Within HSE06, the point defect Ru_Ga in AlGa3P4 (P-43m) (atomically ordered alloy) is found to have a nearest-neighbour Ru–P distance, charge state +1 of 2.27 Å, a Ru displacement from the ideal lattice site, charge state +1 of 0.01 Å, a nearest-neighbour Ru–P distance, charge state 0 of 2.28 Å, a Ru displacement from the ideal lattice site, charge state 0 of 0.11 Å, a nearest-neighbour Ru–P distance, charge state -1 of 2.31 Å and a Ru displacement from the ideal lattice site, charge state -1 of 0.01 Å.